First-principles data

| Compound | Case | Method | Remark | Result |
|---|---|---|---|---|
| gaseous MoClBr4 | name: tetrabromochloromolybdenum | G0W0@ωB97X-D3(BJ)//ωB97X-D3(BJ) | not checked against measurements | binding energy of occupied level 1 (counted from the highest, with levels of like energy grouped) 9.2 eV; binding energy of occupied level 2 (counted from the highest, with levels of like energy grouped) 9.4 eV; binding energy of occupied level 3 (counted from the highest, with levels of like energy grouped) 9.6 eV; binding energy of occupied level 4 (counted from the highest, with levels of like energy grouped) 10.3 eV; binding energy of occupied level 5 (counted from the highest, with levels of like energy grouped) 10.5 eV; binding energy of occupied level 6 (counted from the highest, with levels of like energy grouped) 11.0 eV |
| gaseous MnOF | name: fluorooxomanganese | G0W0@ωB97X-D3(BJ)//ωB97X-D3(BJ) | not checked against measurements; spin-contaminated | binding energy of occupied level 1 (counted from the highest, with levels of like energy grouped) 10.8 eV; binding energy of occupied level 2 (counted from the highest, with levels of like energy grouped) 11.1 eV; binding energy of occupied level 3 (counted from the highest, with levels of like energy grouped) 12.4 eV; binding energy of occupied level 4 (counted from the highest, with levels of like energy grouped) 12.7 eV; binding energy of occupied level 5 (counted from the highest, with levels of like energy grouped) 13.0 eV; binding energy of occupied level 6 (counted from the highest, with levels of like energy grouped) 13.0 eV |
| gaseous MoCpCl(CO)2 | name: dicarbonylchloro(cyclopentadienyl)molybdenum | G0W0@ωB97X-D3(BJ)//ωB97X-D3(BJ) | not checked against measurements; a ground state's spin is unsure | binding energy of occupied level 1 (counted from the highest, with levels of like energy grouped) 7.4 eV; binding energy of occupied level 2 (counted from the highest, with levels of like energy grouped) 8.4 eV; binding energy of occupied level 3 (counted from the highest, with levels of like energy grouped) 10.3 eV; binding energy of occupied level 4 (counted from the highest, with levels of like energy grouped) 11.0 eV; binding energy of occupied level 5 (counted from the highest, with levels of like energy grouped) 11.2 eV; binding energy of occupied level 6 (counted from the highest, with levels of like energy grouped) 12.0 eV |
| gaseous MoF2 | name: molybdenum difluoride | G0W0@ωB97X-D3(BJ)//ωB97X-D3(BJ) | not checked against measurements | binding energy of occupied level 1 (counted from the highest, with levels of like energy grouped) 9.0 eV; binding energy of occupied level 2 (counted from the highest, with levels of like energy grouped) 9.1 eV; binding energy of occupied level 3 (counted from the highest, with levels of like energy grouped) 10.2 eV; binding energy of occupied level 4 (counted from the highest, with levels of like energy grouped) 14.3 eV; binding energy of occupied level 5 (counted from the highest, with levels of like energy grouped) 14.7 eV; binding energy of occupied level 6 (counted from the highest, with levels of like energy grouped) 15.3 eV |
| gaseous Nb(SH)4 | name: tetrakis(sulfanyl)niobium | G0W0@ωB97X-D3(BJ)//ωB97X-D3(BJ) | not checked against measurements | binding energy of occupied level 1 (counted from the highest, with levels of like energy grouped) 7.9 eV; binding energy of occupied level 2 (counted from the highest, with levels of like energy grouped) 9.5 eV; binding energy of occupied level 3 (counted from the highest, with levels of like energy grouped) 10.1 eV; binding energy of occupied level 4 (counted from the highest, with levels of like energy grouped) 10.4 eV; binding energy of occupied level 5 (counted from the highest, with levels of like energy grouped) 11.1 eV; binding energy of occupied level 6 (counted from the highest, with levels of like energy grouped) 11.1 eV |
| gaseous PtO(OH) | name: hydroxooxoplatinum | G0W0@ωB97X-D3(BJ)//ωB97X-D3(BJ) | not checked against measurements | binding energy of occupied level 1 (counted from the highest, with levels of like energy grouped) 10.3 eV; binding energy of occupied level 2 (counted from the highest, with levels of like energy grouped) 10.4 eV; binding energy of occupied level 3 (counted from the highest, with levels of like energy grouped) 10.5 eV; binding energy of occupied level 4 (counted from the highest, with levels of like energy grouped) 11.5 eV; binding energy of occupied level 5 (counted from the highest, with levels of like energy grouped) 11.8 eV; binding energy of occupied level 6 (counted from the highest, with levels of like energy grouped) 12.8 eV |
| gaseous TiCl3(SMe) | name: trichloro(methanethiolato)titanium | G0W0@ωB97X-D3(BJ)//ωB97X-D3(BJ) | not checked against measurements | binding energy of occupied level 1 (counted from the highest, with levels of like energy grouped) 10.0 eV; binding energy of occupied level 2 (counted from the highest, with levels of like energy grouped) 11.1 eV; binding energy of occupied level 3 (counted from the highest, with levels of like energy grouped) 11.7 eV; binding energy of occupied level 4 (counted from the highest, with levels of like energy grouped) 12.1 eV; binding energy of occupied level 5 (counted from the highest, with levels of like energy grouped) 12.7 eV; binding energy of occupied level 6 (counted from the highest, with levels of like energy grouped) 13.2 eV |
| gaseous MnCp(CO)2(NH3) | name: amminedicarbonyl(cyclopentadienyl)manganese | G0W0@ωB97X-D3(BJ)//ωB97X-D3(BJ) | not checked against measurements | binding energy of occupied level 1 (counted from the highest, with levels of like energy grouped) 6.6 eV; binding energy of occupied level 2 (counted from the highest, with levels of like energy grouped) 6.9 eV; binding energy of occupied level 3 (counted from the highest, with levels of like energy grouped) 7.2 eV; binding energy of occupied level 4 (counted from the highest, with levels of like energy grouped) 9.1 eV; binding energy of occupied level 5 (counted from the highest, with levels of like energy grouped) 12.6 eV; binding energy of occupied level 6 (counted from the highest, with levels of like energy grouped) 12.7 eV |
| gaseous HBr | name: hydrogen bromide | G0W0@ωB97X-D3(BJ)//ωB97X-D3(BJ) | - | binding energy of occupied level 1 (counted from the highest, with levels of like energy grouped) 11.6 eV; binding energy of occupied level 2 (counted from the highest, with levels of like energy grouped) 15.6 eV |
| gaseous CF2Cl2 | name: dichlorodifluoromethane | G0W0@ωB97X-D3(BJ)//ωB97X-D3(BJ) | - | binding energy of occupied level 1 (counted from the highest, with levels of like energy grouped) 12.3 eV; binding energy of occupied level 2 (counted from the highest, with levels of like energy grouped) 12.7 eV; binding energy of occupied level 3 (counted from the highest, with levels of like energy grouped) 13.2 eV; binding energy of occupied level 4 (counted from the highest, with levels of like energy grouped) 13.6 eV; binding energy of occupied level 5 (counted from the highest, with levels of like energy grouped) 14.4 eV; binding energy of occupied level 6 (counted from the highest, with levels of like energy grouped) 16.2 eV |
| gaseous TiMeCl2 | name: dichloro(methyl)titanium | G0W0@ωB97X-D3(BJ)//ωB97X-D3(BJ) | not checked against measurements | binding energy of occupied level 1 (counted from the highest, with levels of like energy grouped) 9.0 eV; binding energy of occupied level 2 (counted from the highest, with levels of like energy grouped) 10.6 eV; binding energy of occupied level 3 (counted from the highest, with levels of like energy grouped) 10.7 eV; binding energy of occupied level 4 (counted from the highest, with levels of like energy grouped) 12.0 eV; binding energy of occupied level 5 (counted from the highest, with levels of like energy grouped) 12.2 eV; binding energy of occupied level 6 (counted from the highest, with levels of like energy grouped) 12.3 eV |
| gaseous Ta(O)H(OiPr)2 | name: hydridodiisopropoxooxotantalum | G0W0@ωB97X-D3(BJ)//ωB97X-D3(BJ) | not checked against measurements | binding energy of occupied level 1 (counted from the highest, with levels of like energy grouped) 10.7 eV; binding energy of occupied level 2 (counted from the highest, with levels of like energy grouped) 10.8 eV; binding energy of occupied level 3 (counted from the highest, with levels of like energy grouped) 11.1 eV; binding energy of occupied level 4 (counted from the highest, with levels of like energy grouped) 11.1 eV; binding energy of occupied level 5 (counted from the highest, with levels of like energy grouped) 11.6 eV; binding energy of occupied level 6 (counted from the highest, with levels of like energy grouped) 11.8 eV |
| gaseous Ga(SH) | name: (sulfanyl)gallium | G0W0@ωB97X-D3(BJ)//ωB97X-D3(BJ) | - | binding energy of occupied level 1 (counted from the highest, with levels of like energy grouped) 8.8 eV |
| gaseous YCl2(NHtBu) | name: (tert-butylamido)dichloroyttrium | G0W0@ωB97X-D3(BJ)//ωB97X-D3(BJ) | not checked against measurements | binding energy of occupied level 1 (counted from the highest, with levels of like energy grouped) 9.1 eV; binding energy of occupied level 2 (counted from the highest, with levels of like energy grouped) 11.1 eV; binding energy of occupied level 3 (counted from the highest, with levels of like energy grouped) 11.2 eV; binding energy of occupied level 4 (counted from the highest, with levels of like energy grouped) 11.5 eV; binding energy of occupied level 5 (counted from the highest, with levels of like energy grouped) 11.5 eV; binding energy of occupied level 6 (counted from the highest, with levels of like energy grouped) 11.7 eV |
| gaseous TaEtCl2 | name: dichloro(ethyl)tantalum | G0W0@ωB97X-D3(BJ)//ωB97X-D3(BJ) | not checked against measurements; a ground state's spin is unsure | binding energy of occupied level 1 (counted from the highest, with levels of like energy grouped) 7.3 eV; binding energy of occupied level 2 (counted from the highest, with levels of like energy grouped) 8.2 eV; binding energy of occupied level 3 (counted from the highest, with levels of like energy grouped) 9.9 eV; binding energy of occupied level 4 (counted from the highest, with levels of like energy grouped) 10.2 eV; binding energy of occupied level 5 (counted from the highest, with levels of like energy grouped) 12.2 eV; binding energy of occupied level 6 (counted from the highest, with levels of like energy grouped) 12.5 eV |
| gaseous Ga(OEt) | name: ethoxogallium | G0W0@ωB97X-D3(BJ)//ωB97X-D3(BJ) | - | binding energy of occupied level 1 (counted from the highest, with levels of like energy grouped) 9.2 eV |
| gaseous Co(CO)2(NO)(thf) | name: dicarbonyl(nitrosyl)(tetrahydrofuran)cobalt | G0W0@ωB97X-D3(BJ)//ωB97X-D3(BJ) | not checked against measurements; spin-contaminated | binding energy of occupied level 1 (counted from the highest, with levels of like energy grouped) 7.4 eV; binding energy of occupied level 2 (counted from the highest, with levels of like energy grouped) 7.6 eV; binding energy of occupied level 3 (counted from the highest, with levels of like energy grouped) 8.2 eV; binding energy of occupied level 4 (counted from the highest, with levels of like energy grouped) 8.5 eV; binding energy of occupied level 5 (counted from the highest, with levels of like energy grouped) 8.8 eV; binding energy of occupied level 6 (counted from the highest, with levels of like energy grouped) 9.3 eV |
| gaseous GaMeBr | name: bromo(methyl)gallium | G0W0@ωB97X-D3(BJ)//ωB97X-D3(BJ) | not checked against measurements | binding energy of occupied level 1 (counted from the highest, with levels of like energy grouped) 8.0 eV; binding energy of occupied level 2 (counted from the highest, with levels of like energy grouped) 10.4 eV; binding energy of occupied level 3 (counted from the highest, with levels of like energy grouped) 10.6 eV; binding energy of occupied level 4 (counted from the highest, with levels of like energy grouped) 10.6 eV; binding energy of occupied level 5 (counted from the highest, with levels of like energy grouped) 10.7 eV; binding energy of occupied level 6 (counted from the highest, with levels of like energy grouped) 11.4 eV |
| gaseous NiI | name: nickel monoiodide | G0W0@ωB97X-D3(BJ)//ωB97X-D3(BJ) | not checked against measurements | binding energy of occupied level 1 (counted from the highest, with levels of like energy grouped) 8.7 eV; binding energy of occupied level 2 (counted from the highest, with levels of like energy grouped) 8.8 eV; binding energy of occupied level 3 (counted from the highest, with levels of like energy grouped) 8.9 eV; binding energy of occupied level 4 (counted from the highest, with levels of like energy grouped) 9.5 eV; binding energy of occupied level 5 (counted from the highest, with levels of like energy grouped) 10.3 eV; binding energy of occupied level 6 (counted from the highest, with levels of like energy grouped) 10.7 eV |
| gaseous HfCl3(OSiMe3) | name: trichloro(trimethylsiloxo)hafnium | G0W0@ωB97X-D3(BJ)//ωB97X-D3(BJ) | not checked against measurements | binding energy of occupied level 1 (counted from the highest, with levels of like energy grouped) 11.1 eV; binding energy of occupied level 2 (counted from the highest, with levels of like energy grouped) 11.7 eV; binding energy of occupied level 3 (counted from the highest, with levels of like energy grouped) 12.0 eV; binding energy of occupied level 4 (counted from the highest, with levels of like energy grouped) 12.4 eV; binding energy of occupied level 5 (counted from the highest, with levels of like energy grouped) 13.0 eV; binding energy of occupied level 6 (counted from the highest, with levels of like energy grouped) 13.4 eV |
| gaseous VCl4 | name: vanadium tetrachloride | G0W0@ωB97X-D3(BJ)//ωB97X-D3(BJ) | not checked against measurements | binding energy of occupied level 1 (counted from the highest, with levels of like energy grouped) 9.9 eV; binding energy of occupied level 2 (counted from the highest, with levels of like energy grouped) 11.9 eV; binding energy of occupied level 3 (counted from the highest, with levels of like energy grouped) 13.1 eV; binding energy of occupied level 4 (counted from the highest, with levels of like energy grouped) 13.2 eV; binding energy of occupied level 5 (counted from the highest, with levels of like energy grouped) 13.5 eV; binding energy of occupied level 6 (counted from the highest, with levels of like energy grouped) 13.7 eV |
| gaseous SeF3 | name: selenium trifluoride | G0W0@ωB97X-D3(BJ)//ωB97X-D3(BJ) | not checked against measurements | binding energy of occupied level 1 (counted from the highest, with levels of like energy grouped) 11.3 eV; binding energy of occupied level 2 (counted from the highest, with levels of like energy grouped) 13.1 eV; binding energy of occupied level 3 (counted from the highest, with levels of like energy grouped) 13.6 eV; binding energy of occupied level 4 (counted from the highest, with levels of like energy grouped) 14.7 eV; binding energy of occupied level 5 (counted from the highest, with levels of like energy grouped) 15.0 eV; binding energy of occupied level 6 (counted from the highest, with levels of like energy grouped) 15.2 eV |
| gaseous PtCl3 | name: platinum trichloride | G0W0@ωB97X-D3(BJ)//ωB97X-D3(BJ) | not checked against measurements | binding energy of occupied level 1 (counted from the highest, with levels of like energy grouped) 10.4 eV; binding energy of occupied level 2 (counted from the highest, with levels of like energy grouped) 10.6 eV; binding energy of occupied level 3 (counted from the highest, with levels of like energy grouped) 10.8 eV; binding energy of occupied level 4 (counted from the highest, with levels of like energy grouped) 11.0 eV; binding energy of occupied level 5 (counted from the highest, with levels of like energy grouped) 11.5 eV; binding energy of occupied level 6 (counted from the highest, with levels of like energy grouped) 11.6 eV |
| gaseous MnBr(CO)4 | name: bromotetracarbonylmanganese | G0W0@ωB97X-D3(BJ)//ωB97X-D3(BJ) | not checked against measurements | binding energy of occupied level 1 (counted from the highest, with levels of like energy grouped) 8.9 eV; binding energy of occupied level 2 (counted from the highest, with levels of like energy grouped) 9.1 eV; binding energy of occupied level 3 (counted from the highest, with levels of like energy grouped) 9.2 eV; binding energy of occupied level 4 (counted from the highest, with levels of like energy grouped) 10.2 eV; binding energy of occupied level 5 (counted from the highest, with levels of like energy grouped) 10.3 eV; binding energy of occupied level 6 (counted from the highest, with levels of like energy grouped) 11.1 eV |
| gaseous MoH(CO)2 | name: dicarbonylhydridomolybdenum | G0W0@ωB97X-D3(BJ)//ωB97X-D3(BJ) | not checked against measurements | binding energy of occupied level 1 (counted from the highest, with levels of like energy grouped) 7.6 eV; binding energy of occupied level 2 (counted from the highest, with levels of like energy grouped) 8.1 eV; binding energy of occupied level 3 (counted from the highest, with levels of like energy grouped) 8.4 eV; binding energy of occupied level 4 (counted from the highest, with levels of like energy grouped) 10.6 eV; binding energy of occupied level 5 (counted from the highest, with levels of like energy grouped) 13.9 eV; binding energy of occupied level 6 (counted from the highest, with levels of like energy grouped) 14.7 eV |
| gaseous HfCl3(NSi2H6) | name: trichloro(disilylamido)hafnium | G0W0@ωB97X-D3(BJ)//ωB97X-D3(BJ) | not checked against measurements | binding energy of occupied level 1 (counted from the highest, with levels of like energy grouped) 10.7 eV; binding energy of occupied level 2 (counted from the highest, with levels of like energy grouped) 11.7 eV; binding energy of occupied level 3 (counted from the highest, with levels of like energy grouped) 12.1 eV; binding energy of occupied level 4 (counted from the highest, with levels of like energy grouped) 12.4 eV; binding energy of occupied level 5 (counted from the highest, with levels of like energy grouped) 12.7 eV; binding energy of occupied level 6 (counted from the highest, with levels of like energy grouped) 13.0 eV |
| gaseous MoF5(NHMe) | name: pentafluoro(methylamido)molybdenum | G0W0@ωB97X-D3(BJ)//ωB97X-D3(BJ) | not checked against measurements | binding energy of occupied level 1 (counted from the highest, with levels of like energy grouped) 11.3 eV; binding energy of occupied level 2 (counted from the highest, with levels of like energy grouped) 13.7 eV; binding energy of occupied level 3 (counted from the highest, with levels of like energy grouped) 14.0 eV; binding energy of occupied level 4 (counted from the highest, with levels of like energy grouped) 14.3 eV; binding energy of occupied level 5 (counted from the highest, with levels of like energy grouped) 14.9 eV; binding energy of occupied level 6 (counted from the highest, with levels of like energy grouped) 14.9 eV |
| gaseous Ru(dmbd)(CO)3 | name: tricarbonyl(2,3-dimethylbutadiene)ruthenium | G0W0@ωB97X-D3(BJ)//ωB97X-D3(BJ) | not checked against measurements | binding energy of occupied level 1 (counted from the highest, with levels of like energy grouped) 8.1 eV; binding energy of occupied level 2 (counted from the highest, with levels of like energy grouped) 9.0 eV; binding energy of occupied level 3 (counted from the highest, with levels of like energy grouped) 9.1 eV; binding energy of occupied level 4 (counted from the highest, with levels of like energy grouped) 9.2 eV; binding energy of occupied level 5 (counted from the highest, with levels of like energy grouped) 9.6 eV; binding energy of occupied level 6 (counted from the highest, with levels of like energy grouped) 11.0 eV |
| gaseous IrCp(CO)(N2) | name: carbonyl(cyclopentadienyl)(dinitrogen)iridium | G0W0@ωB97X-D3(BJ)//ωB97X-D3(BJ) | not checked against measurements | binding energy of occupied level 1 (counted from the highest, with levels of like energy grouped) 7.1 eV; binding energy of occupied level 2 (counted from the highest, with levels of like energy grouped) 8.1 eV; binding energy of occupied level 3 (counted from the highest, with levels of like energy grouped) 8.9 eV; binding energy of occupied level 4 (counted from the highest, with levels of like energy grouped) 9.6 eV; binding energy of occupied level 5 (counted from the highest, with levels of like energy grouped) 10.2 eV; binding energy of occupied level 6 (counted from the highest, with levels of like energy grouped) 10.7 eV |
| gaseous SiMe(OH) | name: hydroxo(methyl)silicon | G0W0@ωB97X-D3(BJ)//ωB97X-D3(BJ) | - | binding energy of occupied level 1 (counted from the highest, with levels of like energy grouped) 8.7 eV; binding energy of occupied level 2 (counted from the highest, with levels of like energy grouped) 12.8 eV; binding energy of occupied level 3 (counted from the highest, with levels of like energy grouped) 12.9 eV; binding energy of occupied level 4 (counted from the highest, with levels of like energy grouped) 14.0 eV; binding energy of occupied level 5 (counted from the highest, with levels of like energy grouped) 14.3 eV; binding energy of occupied level 6 (counted from the highest, with levels of like energy grouped) 14.9 eV |
| gaseous InH2(hmds) | name: (bis(trimethylsilyl)amido)dihydridoindium | G0W0@ωB97X-D3(BJ)//ωB97X-D3(BJ) | - | binding energy of occupied level 1 (counted from the highest, with levels of like energy grouped) 8.7 eV |
| gaseous Zn(OH)(dmap) | name: (1-dimethylamino-2-propoxo)(hydroxo)zinc | G0W0@ωB97X-D3(BJ)//ωB97X-D3(BJ) | - | binding energy of occupied level 1 (counted from the highest, with levels of like energy grouped) 9.1 eV |